DFT results

Task: estimate the PBE-D4 result for Cu on B in LEV-type silica with 4 Ge.
Answer: binding energy of N₂ 85.0 kJ mol⁻¹, binding energy of CO₂ 41.0 kJ mol⁻¹, density (calc.) 1.95 g cm⁻³ and pore-limiting diameter (PLD) 2.7 Å